First-principles data

| compound | system | functional | remark | spacing between cation layers 1 and 2 (counted from the surface, mean of both faces) [Å] | spacing between cation layers 2 and 3 (counted from the surface, mean of both faces) [Å] | spacing between cation layers 3 and 4 (counted from the surface, mean of both faces) [Å] |
|---|---|---|---|---|---|---|
| freestanding rutile-type SnO2 (P42/mnm) nanosheet with (110) faces and a thickness of 6 cation layers | 2×1 cell, bare | r2SCAN+rVV10 | not checked against measurements | 3.399 | 3.353 | 3.353 |